Simulation summary

Compound  Symmetry  Functional  ρph(300 K) in the ab plane [μΩ-cm]  c-axis electron-phonon resistivity at room temperature [μΩ-cm]  λ  Electronic mean free path at room temperature [nm]
Al2 La1 Sc1 Si2  P-3m1  r²SCAN  24.17  43.11  0.225  10.62